First-principles data

At the harmonic transition-state theory on optB88-vdW//rev-vdW-DF2 level, the reaction Al(acac)(CH3)* → Al(acac)* + CH3* on Al-terminated θ-CuAl2(001) precovered with 10.9 O per nm² (1.46 nm² cell, acac: acetylacetonate) (remark: the same calculation in rev-vdW-DF2 missed its lab check on clean surfaces' barriers; the surface itself rearranges; the layer rearranges into a lower form than its reference; an adsorbed state may be short-lived; the layer has a lower arrangement that the search missed; the barrier may be too high, as the path starts above the reactants' lowest state; counts from the reactant's rearranged layer; the top may be too high, as its layer is in a higher form than the reactant's; may include a further rebuilding of the surface; the path may rise further; only an estimate, as no saddle converged) shows a log10 of the reverse rate constant in s⁻¹ at 300 °C, per site at unit coverages of -9.1.
According to B3LYP-D4/C-PCM, aqueous Si–O hydrolysis (cluster: SiF3-OSi(OH)3, model for: SiO2, reagent: H2O, assisting species: NH3) (3 added explicit waters, c(etchant) = 1 mol/L, along the associative path) (remark: this method missed its lab check) has a ΔG at 25 °C from the lower to the upper of the two points defining the ωB97M-V barrier of 67.5 kJ mol⁻¹.
According to rev-vdW-DF2//r2SCAN+rVV10, the reaction Cu* + 2 Cl* + CH4(g) → Cu vacancy + CuCl(CH3)(g) + HCl(g) at a top Cu atom (originally bonded to 4 Cl) on CuCl2 surface with (001) orientation (1.67 nm² slab cell) (remark: r2SCAN+rVV10 missed its lab check on which materials etch; a lower magnetic state may exist; its electronic state is in doubt) has an overall reaction energy per atom removed of 4.21 eV.
According to rev-vdW-DF2, an adlayer of cod on Al/Ir-terminated IrAl(110) (1.79 nm² cell, cod: 1,5-cyclooctadiene) has a surface work function at 2.2 adsorbates/nm² of 3.58 eV, an average net Bader charge on each adsorbate at 2.2 nm^-2 of -0.33 e, a surface work function at 2.8 adsorbates/nm² of 3.87 eV, an average net Bader charge on each adsorbate at 2.8 nm^-2 of -0.25 e, a surface work function at 3.4 adsorbates/nm² of 4.13 eV and an average net Bader charge on each adsorbate at 3.4 nm^-2 of -0.27 e.
At the r2SCAN on HSE06 geometries level, the gallium-vacancy pair (Ga_Zn–V_In) in IGZO [P2/m, No. 10] (Ga and Zn ordered in rows, charge -1, spin 1/2, on the In site with 6 O at a mean 2.19 Å, about Cs symmetry, nucleus: Ga with 5 O at 1.85 to 2.17 Å, 4.63 Å from the atom with the most spin, mean of 2 alike) shows a nuclear quadrupole coupling constant (NQCC) of gallium-69 of -14.9 MHz and a spin density integrated over the atom's Voronoi cell of 0.000 electrons.
According to LAK + Boltzmann transport, CsCl-type RhAl(110) under a thin melt-quenched Ta layer (layer of 26 atoms per nm², mean of 2 samples, 100 Å² surface cell) (remark: the same calculation in r2SCAN missed its lab check on pure metals; a learned potential made the layer; so thin a layer can crystallize, which makes the result depend on the cell; the samples are probably one ordered structure; a wider cell would probably scatter more) has a complement of the specularity parameter, 1 - p (0 for specular scattering) of 0.437, a dρ/d(1/t) per surface in the thick-film limit, averaged over transport directions of 12.80 μΩ cm nm, a one surface's contribution to (ρ − ρ_0)d in a thick film with current along [001] of 14.44 μΩ cm nm and a one surface's contribution to (ρ − ρ_0)d in a thick film with current along [1-10] of 11.38 μΩ cm nm.
At the r2SCAN meta-GGA level, a tungsten substitutional on rhodium (W_Rh) in rhodium aluminide [Pm-3m, No. 221] (remark: not checked against measurements) shows an E_f − E_f,min for W sites, Rh-rich limit bounded by zero native defect formation energy of 0.94 eV, an E_f − E_f,min for W sites, Al-rich limit bounded by zero native defect formation energy of 0.00 eV and a relative formation energy of W (most stable site = 0) at chemical potentials midway between the two limits of 0.00 eV.
According to rev-vdW-DF2, the reaction TaCp(CO)4(g) + 3 AlH3(N(CH3)3)(g) → Al3Ta(s) + CpH(g) + 3 N(CH3)3(g) + 4 CO(g) + 4 H2(g) (remark: this method missed its lab check, putting depositions too far uphill) has a reaction energy without zero-point or thermal corrections of 2.83 eV, a reaction free energy at 200 °C with each gas at 1 bar of -2.46 eV, a reaction free energy at 300 °C with each gas at 1 bar of -3.49 eV and a reaction free energy at 400 °C with each gas at 1 bar of -4.51 eV.
At the HSE06 hybrid DFT level, an yttrium substitutional on aluminum (Y_Al) in wurtzite aluminum nitride (minimum-energy configuration at every charge state) (remark: not checked against measurements) shows a relaxation volume in charge state +1 with the Fermi level at the valence band maximum of 12.2 Å3, a V_rel (q = +1, E_F = CBM) of 19.2 Å3, a sensitivity of the defect formation energy to biaxial tensile strain in the (001) plane, charge state +1, electron chemical potential at the VBM of -186 meV/%, a lowest slope of formation energy vs. tensile strain among defect orientations, uniaxial stress along [100], charge +1, Fermi level at the valence band maximum of -70 meV/% and a maximum strain derivative of the defect formation energy over orientations, uniaxial tension along [100], charge state +1, Fermi level at the VBM of -58 meV/%.
At the harmonic transition-state theory on r2SCAN+rVV10//rev-vdW-DF2 level, the NH3* + F* → NH2* + HF* step on the (110) surface of CoAl with mixed Al/Co termination (remark: the same calculation in rev-vdW-DF2 missed its lab check on barriers; the slab's lower magnetic state isn't used) shows a log10 of the reverse rate constant in s⁻¹ at 300 °C, per site at unit coverages of 10.1.
At the ωB97M-V/SMD//B3LYP-D4 level, the aqueous cleavage of the Hf-O bond of Hf(OH)3-OHf(OH)3 (a cluster model of HfO2) by HF2⁻ (1 further explicit water, etchant at 1 mol/L, a path on which the metal first binds the new group) (remark: this method missed its lab check; includes the metal's uptake of water; the metal may hold too few waters; with so few waters the separated reactants lie too high, so the etchant seems too reactive; forms with a further bridge, which can be much lower, were left out) shows a G(reactant complex) − G(separated reactants) at 25 °C of -7.2 kJ mol⁻¹, a Gibbs free energy of the first intermediate (bond intact, new non-water ligand on the metal) relative to the separated reactants at 25 °C of -76.0 kJ mol⁻¹, a Gibbs free energy of TS2 (Hf–F bond formation) relative to the separated reactants at 25 °C of -53.3 kJ mol⁻¹, a relative Gibbs energy ΔG of INT2 (bond uncleaved, incoming non-water group bound to the metal, 25 °C, separated reactants as zero) of -136.9 kJ mol⁻¹, a G(TS3, H transfer) − G(isolated reactants) at 25 °C of -84.3 kJ mol⁻¹ and a G_rel of intermediate 3 (bond intact, new non-H2O ligand on metal, zero at separated reactants, 25 °C) of -145.9 kJ mol⁻¹.
According to HSE06 hybrid DFT, an O vacancy with added 2 F near the interface of amorphous SiO2 on amorphous InGaZnO4 (model 2) (6.6 Å into the amorphous InGaZnO4 from interface 1) (remark: one site in one model; a nearby site is lower; a lower state of another sort isn't counted; a lower structure may be missing; not checked against measurements) has a DFT reaction energy of passivation against F2 molecules, E_F at mid-gap in amorphous InGaZnO4 (negative values exothermic) of -6.44 eV and a passivation reaction energy (negative if exothermic) from 2 HF, releasing H2, Fermi level at mid-gap of amorphous InGaZnO4 of -0.63 eV.
At the transition-state theory on rev-vdW-DF2//r2SCAN+rVV10 level, the reaction C4H12NSi* + H2O → C4H13NOSi + H* at a full inhibitor layer of bis(dimethylamino)dimethylsilane (bound by SiMe2(NMe2)2 + H* → SiC4H12N* + C2H7N; 2.3 per nm²) on hydroxylated m-ZrO2(-111), bridging OH coverage 4.5 nm⁻² (A = 1.33 nm², P = 10 Pa) (remark: r2SCAN+rVV10 missed its lab check on layers' densities and losses; a higher saddle may lie on the way; with estimated vibrations) shows a common logarithm of the forward reaction rate coefficient (per second, from the adsorbed state) at 250 °C of -0.4.
At the r2SCAN+rVV10 level, a free-standing (-111) film of 6 cation layers cut from monoclinic (P21/c) HfO2 (bare, doped with 1 Ca for Hf and 1 O vacancy per 44 Å² cell, dopants in the second cation layer) (remark: not checked against measurements) shows an ECN_av(Ca) of 6.6, an average bond length around calcium of 2.283 Å, a mean net atomic charge of Ca from Bader analysis of 1.57 e, a min. V_O–Ca spacing of 1.96 Å and an average change in the vectors between bonded atoms far from any dopant of 0.05 Å.
At the r2SCAN with HSE06 band edges level, interstitial Mo in diamond-cubic Ge [Fd-3m] (remark: an unsure finite-size correction; a lower state may be missing; such peaks were too low in GaN; this method missed its lab check on levels) shows an emission peak energy for radiative electron capture in charge state +1 of 0.31 eV.
According to RPBE on r2SCAN geometries, Au migration by the vacancy mechanism in HfN [Fm-3m] (on N's site, paired with a vacancy of N, rich limits set by the pure elements or spontaneous vacancies, ignoring other compounds) (remark: the same calculation in r2SCAN missed its lab check; diffusion in real samples may be far faster) has a diffusion activation energy at the equilibrium vacancy concentration under Hf-rich conditions of 3.09 eV and a diffusion activation energy at the equilibrium vacancy concentration under N-rich conditions of 3.86 eV.
At the r2SCAN meta-GGA level, the aluminum-hydrogen pair (Al_Hf–H_i) in m-hafnium oxide (spin state with total moment 1 μB for defect charge +1 and 0 μB for defect charge 0) (remark: the same atoms are lower as another defect; one charge would lose its carrier to a band; the host itself traps this carrier about as well; this method missed its lab check) shows an E(+/0) - E_VBM of -0.08 eV and an E_CBM - E(+/0) of 4.67 eV.
According to HISS, interstitial H near the a-ZrO2/a-Al2O3 interface (within amorphous ZrO2, 2.8 Å off interface 1, attached to 1 O in charge state q = +1, to 2 Zr in charge state q = -1, electron chemical potential at the VBM of a-ZrO2, H2 molecules as reference) (remark: one site in one model; not checked against measurements) has a formation energy (q = -1) of 4.97 eV.
According to PBEsol on HSE06 geometries, the nitrogen-nitrogen pair (N_O–N_O) in c-indium oxide (charge +1, spin 1/2, about C2 symmetry, nucleus: In with 5 O at 2.17 to 2.20 Å and 1 N at 2.28 Å, 2.28 Å from the atom with the most spin, mean of 2 alike) (remark: rough, as it's sensitive to the k-mesh; the isotropic part lacks core polarization) has a ¹¹⁵In isotropic hyperfine constant of -25.2 MHz and a b(¹¹⁵In) (A∥ = a + 2b) of 4.99 MHz.
At the r2SCAN+rVV10 level, Ta in place of Hf at the 180° domain wall on (010) in polar orthorhombic (Pca21) HfO2 (with the tetragonal pattern kept and the polar layers in register, charge +1, defect at (0, 0, 0) of the non-polar parent's cell, one defect per 53 Å² of wall, wall moving with oxygen staying in its cation tetrahedron) (remark: not checked against measurements; uncorrected for its images' field, which can attract the wall) shows an activation energy of the single wall step that crosses the defect, taken in the easier direction of 0.414 eV, an activation energy for the domain wall to step through the defect (harder direction) of 0.452 eV, an overall DW propagation barrier across the defect site (easier direction) of 0.473 eV and an E_a for domain-wall motion past the defect (overall, hard direction) of 0.474 eV.
At the r2SCAN-D4//ωB97X-D3(BJ) level, gaseous Ir(CO)(PH3) (name: carbonyl(phosphine)iridium) (remark: not checked against measurements; includes a large, rough spin-orbit shift) shows an ionization energy (adiabatic) of 7.62 eV, an E(neutral) − E(anion) with both at the neutral equilibrium geometry of 0.83 eV and an adiabatic EA of 1.38 eV.
According to r2SCAN + SOC + Boltzmann transport with a constant mean free path, La2InGe2 [P4/mbm, No. 127] (r2SCAN-relaxed structure) (remark: the same calculation in r2SCAN missed its lab check; the mean Hall coefficient's sign depends on the scattering that is assumed; so anisotropic that a polycrystal's value can lie far from the mean) has a normal Hall coefficient at 295 K (low field along a, negative for n-type conduction) of -2.01 ×10⁻¹⁰ m³/C, a low-field ordinary R_H (295 K, H ∥ c) of 7.51 ×10⁻¹⁰ m³/C and a direction-averaged ordinary low-field Hall coefficient R_H at 295 K (negative for electrons) of 1.17 ×10⁻¹⁰ m³/C.
At the HSE06 hybrid DFT level, the germanium-hydrogen pair (Ge_Si–H_i) in quartz (silica) [P3_221, No. 154] (charge 0, spin 1/2, about C1 symmetry, nucleus: O with 1 Si at 1.60 Å and 1 Ge at 1.74 Å, 1.74 Å from the atom with the most spin) (remark: this charge is never the stable one) shows an oxygen-17 hyperfine interaction tensor eigenvalue closest to zero of -70.7 MHz, a ¹⁷O A-tensor eigenvalue of intermediate magnitude of -71.1 MHz, a largest-magnitude principal value of the ¹⁷O hyperfine tensor of -117 MHz and a core spin-polarisation contribution to A_iso(¹⁷O) of 10.8 MHz.
At the r2SCAN meta-GGA level, an O atom (bonded to 2 In and 1 Zn; 3.25 Å from the defect) at interstitial H (charge -1; as a hydroxyl; nearest metals Zn at 2.4 Å, Zn at 2.4 Å, Ga at 2.5 Å, Zn at 2.6 Å and Ga at 2.8 Å) in amorphous In-Ga-Zn oxide (In:Ga:Zn = 4:2:3) (remark: such values missed their lab check; a learned potential made the glass; it may ionize in a larger cell; metals trap two of the electrons, and in HSE06 such forms are almost never as stable as charge +1) shows a nuclear quadrupole coupling constant C_Q of ¹⁷O of 4.03 MHz and a quadrupolar asymmetry parameter η_Q of 0.69.
At the B2GP-PLYP-D3(BJ)//ωB97X-D3(BJ) level, gaseous NiCl2(SMe2) (name: dichloro(dimethyl sulfide)nickel) (remark: the singlet is spin-contaminated, so the true gap may differ much) shows a singlet–triplet electronic energy gap (E_S − E_T) of 0.55 eV.
According to transition-state theory on rev-vdW-DF2//r2SCAN+rVV10, the reaction N-H* + HfI4 → N-HfI3* + HI at a full inhibitor layer of acetic acid (bound by AcOH + NH2* → C2H3O2* + NH3; 4.3 per nm²) on amorphous Si3N4 film surface with NH2 and NH site densities of 4.3 and 4.3 nm⁻², respectively (A = 1.16 nm², P = 10 Pa) (remark: not checked against measurements; its edge-sharing tetrahedra may be unusually reactive; one patch of a glass that a learned potential made; the slab has a lower form; with estimated vibrations) has a log10 of the net rate per site in s⁻¹ at 150 °C, ignoring competing reactions of -9.8, a log10 of the net rate per site in s⁻¹ at 250 °C, ignoring competing reactions of -8.4 and a log10 of the net rate per site in s⁻¹ at 350 °C, ignoring competing reactions of -7.4.
According to DFT (PBEsol), Co on Ni(100) in pseudomorphic registry (remark: the same calculation in r2SCAN+rVV10 missed its lab check on wetting; the program warned about an electronic state) has a formation energy per atom of monolayer 2 relative to the unstrained bulk metal of -0.01 eV and a formation energy per atom of monolayer 3 relative to the unstrained bulk metal of 0.01 eV.
At the CCSD(T)//ωB97X-D3(BJ) level, the gas-phase dissociative ionization e⁻ + GaMe2(GeH3) → GaMe(GeH3) + CH3⁺ + 2 e⁻ (remark: not checked against measurements) shows an E_th (thermochemical, 0 K) of 12.98 eV.
According to r2SCAN+rVV10, monoclinic (P21/c) Hf0.5Zr0.5O2 with N on 1.56% of the anion sites and F on 1.56% of the anion sites (cell and ions relaxed to zero stress, single Hf16Zr16O62NF SQS cell) (remark: not checked against measurements) has a shortest pseudocubic lattice parameter of 5.119 Å, a length of the middle pseudocubic axis of 5.205 Å and a largest pseudocubic lattice parameter of 5.286 Å.
According to harmonic transition-state theory on optB88-vdW//rev-vdW-DF2, the decomposition of adsorbed Ru(acac)3 to adsorbed Ru(acac)2 and adsorbed acetylacetonate on the ruthenium (0001) surface precovered with 7.5 hydrogen atoms per square nanometer (1.59 nm² cell, acac: acetylacetonate) (remark: the same calculation in rev-vdW-DF2 missed its lab check on clean surfaces' barriers; DFT didn't follow the whole path; may be too fast, as any rise to the separated fragments isn't counted) has a log10 of the forward rate constant in s⁻¹ at 200 °C of 9.7, a log10 of the forward rate constant in s⁻¹ at 300 °C of 10.2 and a log10 of the forward rate constant in s⁻¹ at 400 °C of 10.6.
At the optB88-vdW//rev-vdW-DF2 level, C2H4* on γ-TiAl(110) with Al termination (remark: the same calculation in rev-vdW-DF2 missed its lab check) shows a binding energy to the surface (negative if bound) of -0.23 eV and an energy of formation from CH4(g) and H2(g) of 2.09 eV.
At the HSE06 hybrid DFT level, a near-interface O vacancy with added NH, for a-Al2O3 on a-InGa3Zn2O8 (0.3 Å from interface 1 on the amorphous InGa3Zn2O8 side) (remark: one site in one model; the passivant doesn't stay bonded at the defect; this method missed its lab check) shows a Fermi contact coupling of 14N at the atom carrying the most spin, charge state +2 of 20.1 MHz.